Computed values

compound & space group & case & theory & remark & principal component of A(¹⁷O) with the smallest absolute value [MHz] & ¹⁷O A-tensor eigenvalue of intermediate magnitude [MHz] & ¹⁷O A-tensor eigenvalue of largest magnitude [MHz] & core-polarisation term of the isotropic ¹⁷O HFCC [MHz] \\
\hline
rutile GeO2 & P42/mnm & Zn on Ge's site, charge +1, spin 3/2, about C2h symmetry, nucleus: O with 3 Ge at 1.87 to 1.92 Å, 2.54 Å from the atom with the most spin, mean of 4 alike & HSE06 & - & 0.98 & 1.11 & -5.44 & 1.65 \\
α-quartz silicon(IV) oxide & P3221 & sulfur-oxygen pair (S(O)–O(i)), charge -1, spin 1/2, about C1 symmetry, nucleus: O with 2 Si at 1.60 to 1.64 Å, 3.03 Å from the atom with the most spin & HSE06 & this charge is never the stable one & -0.57 & -0.66 & -5.13 & 0.95 \\
α-Al2O3 & R-3c & Ga on Al's site next to interstitial Cu, charge 0, spin 1/2, about C3 symmetry, nucleus: O with 3 Al at 1.80 to 1.90 Å and 1 Cu at 2.16 Å, 2.31 Å from the atom with the most spin, mean of 3 alike & HSE06 & this charge is never the stable one & -128 & -128 & -181 & 12.5 \\
monoclinic zirconium(IV) oxide & P21/c & rhodium-on-zirconium substitution, charge +2, spin 3/2, about C1 symmetry, nucleus: O with 1 Rh at 2.13 Å and 3 Zr at 2.20 to 2.50 Å, 2.13 Å from the atom with the most spin & HSE06 & a lower, rearranged state exists & -0.14 & -3.86 & -8.34 & 2.60 \\
polar orthorhombic hafnium(IV) oxide & Pca21 & strontium-yttrium pair (Sr(Hf)–Y(Hf)), charge 0, spin 1/2, about C1 symmetry, nucleus: O with 2 Hf at 2.10 to 2.12 Å, 1 O at 2.33 Å and 1 Sr at 2.47 Å, with the most spin & HSE06 & a lower, rearranged state exists; the electron may be partly the host's own & 57.9 & 59.3 & -269 & 93.3 \\
Si2N2O & Cmc21 & P on Si's site next to P on Si's site, charge -1, spin 1/2, about C1 symmetry, nucleus: O with 2 Si at 1.62 Å, 3.16 Å from the atom with the most spin & HSE06 & this charge is never the stable one & -11.8 & -11.8 & -22.2 & 2.50 \\
hafnium(IV) silicate & I41/amd & copper-on-hafnium substitution, charge 0, spin 3/2, about Cs symmetry, nucleus: O with 1 Si at 1.63 Å, 1 Cu at 1.99 Å and 1 Hf at 2.14 Å, 1.99 Å from the atom with the most spin, mean of 2 alike & HSE06 & a lower, rearranged state exists; the ground state is unsure & -5.41 & -5.71 & -48.1 & 11.4 \\
periclase (magnesium monoxide) & - & gallium-gallium pair (Ga(Mg)–Ga(Mg)), charge +1, spin 1/2, about C2v symmetry, nucleus: O with 1 Ga at 2.04 Å and 5 Mg at 2.11 to 2.19 Å, 4.74 Å from the atom with the most spin, mean of 2 alike & HSE06 & this charge is never the stable one & -10.0 & -10.1 & -11.5 & 0.10 \\
rutile titanium(IV) oxide & P42/mnm & fluorine-fluorine pair (F(O)–F(O)), charge 0, spin 1, about C2 symmetry, nucleus: O with 3 Ti at 1.89 to 2.03 Å, 2.03 Å from the atom with the most spin, mean of 2 alike & HSE06 & - & 0.52 & 3.65 & 4.36 & -0.59 \\
ordered Hf0.5Zr0.5O2 & Pc & yttrium-on-zirconium substitution, polar orthorhombic phase, Hf and Zr in alternate (001) planes, charge +1, spin 1, about C1 symmetry, nucleus: O with 2 Zr at 2.07 to 2.15 Å and 1 Hf at 2.16 Å, 2.58 Å from the atom with the most spin & HSE06 & a lower, rearranged state exists & -0.56 & 1.44 & -19.0 & 6.17 \\
hexagonal lanthanum sesquioxide & P-3m1 & silicon-vacancy pair (Si(La)–Vac(O)), charge 0, spin 1/2, on the O site with 4 La at a mean 2.39 Å, about Cs symmetry, nucleus: O with 1 Si at 1.71 Å and 3 La at 2.57 to 2.68 Å, 4.36 Å from the atom with the most spin, mean of 2 alike & HSE06 & this charge is never the stable one & -4.14 & -4.26 & -5.61 & 0.22 \\
cubic Y2O3 & Ia-3 & Al on Y's site next to interstitial O, charge +1, spin 1/2, on the Y site with 6 O at a mean 2.28 Å, about C1 symmetry, nucleus: O with 4 Y at 2.23 to 2.33 Å, 2.78 Å from the atom with the most spin & HSE06 & this charge is never the stable one & 0.27 & 0.35 & -19.9 & 5.61 \\
beta-Ga2O3 & C2/m & Li on Ga's site next to Ti on Ga's site, charge +2, spin 3/2, on the Ga site with 4 O at a mean 1.84 Å and the Ga site with 6 O at a mean 2.00 Å, about Cs symmetry, nucleus: O with 1 Li at 1.93 Å and 2 Ga at 2.03 Å, with the most spin & HSE06 & the ground state is unsure & 28.4 & 28.5 & -106 & 38.7 \\
tetragonal strontium titanium trioxide & I4/mcm & osmium-on-titanium substitution, charge +2, spin 1, about C1 symmetry, nucleus: O with 1 Os at 1.88 Å, 1 Ti at 2.12 Å and 2 Sr at 2.71 to 2.79 Å, 1.88 Å from the atom with the most spin, mean of 2 alike & HSE06 & some of the distortion may be the host's own & 4.53 & 7.41 & -20.4 & 5.55 \\
B4 zinc monoxide & - & palladium-on-zinc substitution, charge -1, spin 1/2, about Cs symmetry, nucleus: O with 4 Zn at 1.96 to 1.99 Å, 3.25 Å from the atom with the most spin & HSE06 & - & -4.00 & -4.15 & -7.82 & 0.74 \\
bixbyite diindium trioxide & - & rhodium-on-indium substitution, charge +1, spin 1/2, on the In site with 6 O at a mean 2.18 Å, about Ci symmetry, nucleus: O with 1 Rh at 2.00 Å and 3 In at 2.21 to 2.28 Å, 2.0 Å from the atom with the most spin, mean of 2 alike & HSE06 & - & 3.61 & 6.37 & -16.0 & 3.88 \\
rutile tin(IV) oxide & P42/mnm & iridium-on-tin substitution, charge +2, spin 1/2, about D2h symmetry, nucleus: O with 1 Ir at 1.95 Å and 2 Sn at 2.11 to 2.16 Å, 1.95 Å from the atom with the most spin, mean of 4 alike & HSE06 & - & 7.11 & 8.27 & -48.5 & 15.4 \\